Formula & Space group & System & Method & Remark & Result \\
\hline
O vacancy with added H near the amorphous Al2O3/amorphous InGa3Zn2O8 interface & - & depth in a-Al2O3 = 0.4 Å, relative to interface 2 & DFT-HSE06 & one site in one model; includes a wider rearrangement of the stack; a lower structure may be missing; the passivant doesn't stay bonded at the defect; not checked against measurements & binding energy E_b referenced to an isolated H atom, positive for a bound state, for the Fermi level at the valence band maximum of amorphous InGa3Zn2O8 5.28 eV; dissociation energy for release of a free H atom, E_F at midgap of a-InGa3Zn2O8 3.85 eV; binding energy with respect to atomic H (positive = exothermic binding) at E_F = E_C of amorphous InGa3Zn2O8 2.42 eV \\
BCl3 adsorbed on fluorinated bixbyite Y2O3(111), with 3.1 bridging F per nm² & - & coverage 0.52 per nm², intact & ωB97M-V//r²SCAN+rVV10 & not checked against measurements & electronic adsorption energy ΔE_ads, exothermic negative -3.14 eV \\
Al in place of one Cu atom 3.5 Å below the Al-terminated θ-CuAl2(001) surface & - & - & RPBE on rescaled rev-vdW-DF2 geometries & the same calculation in rev-vdW-DF2 missed its lab check on pure metals & Al-for-Cu substitution energy vs. solid aluminum and copper 0.83 eV \\
F-covered AlN(0001) (3 F per 4 topmost Al) & - & Cl atom (in Cl3Si; bonded to Si; Cl-Si 2.04 Å) of reacted SiCl4 (split into Cl3Si (on F) and Cl (on Al)), adsorbed at an areal density of 1.00/nm² & HSE06 ΔSCF on r²SCAN+rVV10 geometries & its lab check passed, but had no case like this; the slab has an unscreened polarization field; the slab's own field lowers the top's lines by roughly 0.55 eV against the substrate's; other products may be lower & Cl 2p3/2 XPS peak position on a binding-energy scale zeroed at the adsorbate-free surface's vacuum level and calibrated with one measured line 207.11 eV \\
reaction CH2* + O* → CH* + OH* on the Ru(10-15) surface & - & - & rev-vdW-DF2 & this method missed its lab check & energy barrier measured from the isolated adsorbed reactants 1.34 eV \\
scandium–platinum neutral-atom pair in isolation & - & lowest potential curve found, separated-atom asymptote set to zero & scalar-relativistic r²SCAN & not checked against measurements & E_int at R = 0.7 Å 685.2 eV; E_int at R = 0.8 Å 395.7 eV; E_int at R = 0.9 Å 234.3 eV \\
a free-standing (101) film of 5 cation layers cut from tetragonal (P42/nmc) Hf0.5Zr0.5O2 & - & indexed on a 3.6 × 3.6 × 5.2 Å cell, Hf and Zr in alternate planes, with 6 H2O taken up on each face per 45 Å² cell & r²SCAN+rVV10 & not checked against measurements; some molecules are loosely bound and turn easily; sensitive to the arrangement of H & average cation Bader charge in cation layer 1 (counted from the surface with the higher vacuum level) 2.68 e; average cation Bader charge in cation layer 2 (counted from the surface with the higher vacuum level) 2.68 e; average cation Bader charge in cation layer 3 (counted from the surface with the higher vacuum level) 2.68 e; average cation Bader charge in cation layer 4 (counted from the surface with the higher vacuum level) 2.68 e; average cation Bader charge in cation layer 5 (counted from the surface with the higher vacuum level) 2.68 e \\
perovskite SrTiO3 with 5 Ti replaced by Sn in a supercell of 8 formula units & - & one SQS supercell relaxed to zero stress, P1 symmetry, pseudocubic a ≤ b ≤ c & DFT (LDA) & the same calculation in r2SCAN+rVV10 missed its lab check; the cell is polar, so this may be a frozen ferroelectric's response; omits the quantum motion that keeps real SrTiO3 non-polar & soft phonon frequency for polarization along a 127 cm⁻¹; soft phonon frequency for polarization along b 213 cm⁻¹; soft-mode frequency along the c axis 236 cm⁻¹; ratio of the soft-mode dielectric strength to the ionic permittivity along a 0.14; soft-mode fraction of the ionic dielectric constant along b 0.19; relative contribution of the soft mode to the lattice dielectric constant along c 0.15 \\
B19 WIr & Pmma & r2SCAN structure, axes b < a < c & DFT-HSE06 & - & ⟨v_F⟩ 7.85 ×10⁵ m/s \\
LaIr2Si2 & P4/nmm & r2SCAN structure & DFT-PBEsol & - & ρ₀λ product along a (constant mean free path approximation) 11.3 ×10⁻¹⁶ Ω m²; resistivity–mean free path product for transport along c, constant-λ approximation 36.7 ×10⁻¹⁶ Ω m²; product of bulk resistivity and electron mean free path ρ_0λ (constant λ, conductivity averaged over directions) 14.7 ×10⁻¹⁶ Ω m² \\
NH3 adsorbed on θ-TaN(0001), with a full layer of NH in the places of the next N & - & coverage 1.12 per nm², intact & r²SCAN+rVV10 & an idealized termination & shortest H-bond distance r(H···N), surface-donated 2.36 angstrom; maximum adsorption-induced N–H bond length change 0.003 angstrom \\
formation of Ti(N(CH3)2)2Cl* and AlClI2* from Ti(N(CH3)2)2Cl2* and AlI2* on the Al termination of Al3Ti(110) & - & - & optB88-vdW//rev-vdW-DF2 & the same calculation in rev-vdW-DF2 missed its lab check; further bonds break past the saddle & energy barrier measured from the isolated adsorbed reactants 0.53 eV \\
HfAl2O5 (amorphous) & - & reaction Hf-O + H2O → Hf-OH + H-O of one molecule with one Hf-O bond, for one 2.23 Å bond chosen as representative, with 5 O around the Hf under attack and 1 Al plus 2 Hf around the leaving O, at 100° and 140° to the bond & r²SCAN+rVV10 & this method missed its lab check on reaction energies; a learned potential made the glass; other bonds change too; the search is unsure in glasses with a metal; the molecule falls apart with no barrier & ΔG_rxn (25 °C, each gas at 1 bar) 0.75 eV; ΔG_rxn (400 °C, each gas at 1 bar) 1.43 eV; ΔG_rxn (900 °C, each gas at 1 bar) 2.30 eV \\
hydroxylated monoclinic ZrO2(-111) with 4.5 bridging OH nm⁻² & - & reaction OH* + AcOH → OAc* + H2O (AcOH = acetic acid), cell footprint 1.33 nm², gas pressure set to 10 Pa & transition-state theory on r²SCAN+rVV10 & not checked against measurements; an upper limit; the product isn't quite the equation's & k_B T² d ln k_des/dT for the gaseous product at 250 °C 0.48 eV; log10 of the prefactor of desorption of the gaseous product in s⁻¹ at 250 °C 16.6; log10(k_des/s⁻¹) of the gaseous product at 250 °C 11.9 \\
gas-phase reaction CHCCCH → CHCCC + H & - & - & a collision-limit estimate on CCSD(T)//PBE0-D3(BJ) with Lindemann falloff & not checked against measurements; a large T1 diagnostic; the program warned about an electronic state & log10 of the upper-bound rate coefficient in s⁻¹ (300 °C, 100 Pa N2 buffer gas) -33.1 \\
an isolated pair of neutral Ne and In atoms & - & lowest electronic state found, classical scattering by the repulsive part of the potential, by centre-of-mass energy & scalar-relativistic LDA & not checked against measurements & momentum-transfer cross section at 100 eV 3.42 Å²; momentum-transfer cross section at 300 eV 2.01 Å²; momentum-transfer cross section at 1000 eV 0.988 Å²; momentum-transfer cross section at 3000 eV 0.464 Å² \\
Ru2Si & Pnma & - & RPBE & not checked against measurements & EPC constant λ 0.438; λ_tr (∥ a) 0.430; λ_tr along the b axis 0.444; transport electron-phonon coupling constant λ_tr along c 0.446; logarithmic average phonon frequency ω_log 18.3 meV \\
surface reaction SiI3CH3_ads → CH3_ads + SiI3_ads on C54 TiSi2(111), Si termination & - & - & rev-vdW-DF2 & not checked against measurements & ΔE_r (each adsorbed species calculated separately) -0.51 eV \\
non-crystalline SiO2 carrying 4.1 OH per nm² of surface & - & F atom (in F4W; bonded to W; one of 4 alike) of the adsorbed product of the step O-H* + O-WF5* → (O)2WF4* + HF (earlier: WF6 binds at O-H and loses F as HF), adsorbed at an areal density of 0.69/nm² & r²SCAN on r²SCAN+rVV10 geometries & one small patch, and a learned potential made the glass; the surface is metastable, as it has a lower form; the product may have lower forms & initial-state Bader charge of F (no core hole) -0.62 e; Bader charge of F with the core hole (hole charge included) 0.03 e; gain in QTAIM electron population of the adsorbate due to the core hole (exaggerates the charge transfer) 0.24; max–min spread in initial-state F 1s chemical shifts among like atoms 0.46 eV \\
symmetric (210)[001] tilt GB (Σ = 5) in L1_2-phase Al3Sc decorated with F interstitials & - & 0.89 at/nm² of solute & r²SCAN + Landauer transport & this method missed its lab check on pure metals' clean boundaries & change in specific resistance relative to the clean grain boundary 0.26 fΩ m²; RA 1.80 fΩ m²; mean electron reflection probability 50.9 %; area-normalized Landauer conductance 0.2825 ×10¹⁵ S/m² \\
CdI2-type NiTe2 & - & at the r2SCAN equilibrium geometry & HSE06 + Boltzmann transport with a constant mean free path & the same calculation in r2SCAN missed its lab check; without dispersion, so weakly bound layers or chains may lie too far apart & apparent charge-carrier density from the modulus of the mean Hall constant at 295 K 1.59 ×10²² cm⁻³; Hall mobility at 295 K normalized to a 1 nm mean free path 2.45 cm² V⁻¹ s⁻¹ \\
Al(Me-AMD)(C2H5)2 adsorbed on Al/Co-terminated CoAl(110) & - & Me-amd: N,N'-dimethylacetamidinate & rev-vdW-DF2 & - & minimum adsorbate–surface Al–Co distance 2.40 angstrom; shortest bond between an Al atom of the adsorbate and an Al atom of the surface 3.01 angstrom; minimum adsorbate–surface N–Al distance 2.05 angstrom; minimum adsorbate–surface N–Co distance 2.01 angstrom; aluminum–carbon bond length in the adsorbate 2.02 angstrom; length of the longest C-C bond within the adsorbed species 1.54 angstrom \\
wurtzite BeO & P63mc & C on Be's site, charge -4, C relaxed off the site, like an interstitial beside a vacancy, no free-carrier scattering, 1e20 defects/cm³, averaged over directions & r²SCAN + T-matrix and Boltzmann transport & this method missed its lab check on dopants that give free carriers; the defect's scattering is probably a little low & κ_lat(200 K) 120 W/mK; κ_lat(400 K) 80.6 W/mK; κ_lat(600 K) 64.4 W/mK \\
tungsten–lead neutral-atom pair in isolation & - & classical trajectories on the repulsive branch of the lowest potential curve found, W impinging on stationary Pb, laboratory impact energy & scalar-relativistic r²SCAN & not checked against measurements & −(1/N)(dE/dx)_n at E = 189 eV 565 eV Å²; −(1/N)(dE/dx)_n at E = 566 eV 1110 eV Å²; −(1/N)(dE/dx)_n at E = 1887 eV 2160 eV Å²; −(1/N)(dE/dx)_n at E = 5662 eV 3780 eV Å² \\
amorphous In-Ga-Zn-O (In:Ga:Zn = 1:4:1) & - & O atom (bonded to 2 Ga and 2 Zn; to 2 Ga and 1 Zn without the defect; 3.12 Å from the defect) at an O vacancy holding two H (charge +2; as one H on metal and a hydroxyl; the missing O was bonded to 1 In and 2 Ga; nearest metals Ga at 1.6 Å, Ga at 2.0 Å, In at 2.6 Å, Ga at 3.2 Å and Ga at 3.3 Å) & HSE06 on r²SCAN geometries & such values missed their lab check; a learned potential made the glass & ¹⁷O quadrupolar coupling constant C_Q -3.94 MHz \\
surface reaction AlH(ads) → Al(ads) + H(ads) on Co(0001) & - & - & rev-vdW-DF2 & this method puts whole depositions too far uphill & ΔE_r (each adsorbed species calculated separately) -0.13 eV \\
the gas-phase dissociation Ta(SH)2⁺ (rearranged) → Ta(SH) + SH⁺ & - & - & ωB97M-V//ωB97X-D3(BJ) & not checked against measurements; unsure, as CCSD(T) disagrees; a ground state's spin is unsure & 0 K dissociation energy 7.93 eV \\
Ge–H bond cleavage in Ge(OH)3-H by HF in aqueous solution & - & 3 extra explicit H2O, [etchant] = 1 M, associative pathway & DLPNO-CCSD(T)/CBS//B3LYP-D4 plus ωB97M-V/SMD solvation & this method missed its lab check; ωB97M-V's barriers for Ge and SiGe are far above those from measured etch rates & free energy of activation ΔG_act (25 °C, max. rise from reactants or any prior minimum) 135.7 kJ/mol; log10(k_Eyring/s⁻¹) per bond at 25 °C with 1 mol/L etchant -11.0 \\
a-In-Ga-O (cation ratio In:Ga = 3:1) & - & O atom (neighbours Ga at 2.00 Å (which has 5 O), In at 2.09 Å (5 O), In at 2.14 Å (6 O), In at 2.18 Å (5 O)), melt-quench model no. 1, without defects & HSE06 ΔSCF on r²SCAN geometries & not checked against measurements; a learned potential made the glass & O 1s core-level shift (CLS) from the mean O binding energy in the pristine film 0.31 eV \\
Zr5Sb3P & P63/mcm & at the r2SCAN equilibrium geometry & r²SCAN + Boltzmann transport with a constant mean free path & not checked against measurements & orbital MR (B ⊥ I, Bλ = 100 T nm, three-axis average) 3.7 %; orbital MR (B ⊥ I, Bλ = 1000 T nm, three-axis average) 87 %; longitudinal orbital MR (three-axis average, field × mean free path = 100 T nm) 2.3 %; longitudinal orbital MR (three-axis average, field × mean free path = 1000 T nm) 35 % \\
unsupported (0001) slab of corundum-type α-Al2O3 (space group R-3c) containing 8 cation layers & - & indexed with a = 4.8 Å, b = 4.8 Å, c = 13.0 Å, 1 × (O → NH) per 20 Å² on each surface & PBEsol on r²SCAN+rVV10 geometries & not checked against measurements & E_surf (mean of both faces, relative to the crystal and free NH3 and H2O at 0 K) 3.01 J m⁻²; energy relative to the bulk α (corundum, R-3c) phase and free NH3 and H2O at 0 K 458.9 meV per cation; reaction energy ΔE per replacement of O with NH on the pristine film, consuming NH3 and releasing H2O (negative if favourable) 1.412 eV \\
monoclinic HfO2(-111) hydroxylated to 2.3 bridged and 2.3 terminal OH groups/nm² & - & Cl atom (in Cl3Zr; bonded to Zr, and to Hf of the surface; Cl-Zr 2.53 Å, Cl-surface Hf 2.69 Å) of the adsorbed product of the step O-H* + ZrCl4 → O-ZrCl3* + HCl, adsorbed at an areal density of 0.76/nm² & HSE06 ΔSCF on r²SCAN+rVV10 geometries & its lab check passed, but had no case like this; the product may have lower forms & Cl 2p3/2 XPS peak position on a binding-energy scale zeroed at the adsorbate-free surface's vacuum level and calibrated with one measured line 203.91 eV \\